Simulation summary

Q: What does r2SCAN+rVV10 give for BiNbO₄(010) [Pnna] grown on AlGaN₂(100) [Pmc2₁] [wurtzite (11-20)]?
A: The interface separation energy is 1.66 J/m2, the shortest interfacial contact distance is 1.90 angstrom and the interface dipole (ID) is -2.66 eV.

Q: What does r2SCAN+rVV10 give for 2L-V₂NiSe₄ (remark: this method failed a lab check: work of separation)?
A: The separation work is 0.371 J/m2.

Task: estimate the r2SCAN+rVV10 with HSE06 band edges result for Ga₂AsP(100) [P4̄m2] [zincblende (110)] on a BeS(110) [F4̄3m] substrate.
Answer: valence band offset ΔEv (positive if lower in BeS) 1.90 eV and conduction band offset ΔEc (positive if lower in BeS) -0.41 eV

Q: What does r2SCAN give for C in place of Si at the interface of TiSi(010) on Si(110) (0.8×10¹⁴ per cm²) (remark: another sort of site lies lower; an idealized interface; this method failed its lab check)?
A: The electron Schottky barrier height shift, doped minus undoped is 0.02 eV.

Task: estimate the r2SCAN+rVV10 result for Ga₂O₃(0001) [R3̄c] grown on Pt(111) [Fm3̄m] (remark: this method missed its lab check).
Answer: out-of-plane static dielectric constant of the film 17.8

Q: What does r2SCAN give for LaC₂ on a c-BN(001) substrate?
A: The specific interfacial energy is 3.71 J/m2.

Task: estimate the HSE06 + spin-orbit coupling result for the junction between Ga₀.₇₅Al₀.₂₅N and Ga₀.₅Al₀.₅N on AlN(0001) (remark: this method failed a lab check: barrier for holes).
Answer: valence band offset ΔEv (positive if lower in Ga0.5Al0.5N) 0.196 eV

Q: What does r2SCAN+rVV10 give for P4/nmm BiOF(001) on F-43m TiCoSb(100)?
A: The interface separation energy is 1.02 J/m2, the shortest interfacial contact distance is 2.05 angstrom and the interface dipole (ID) is -0.10 eV.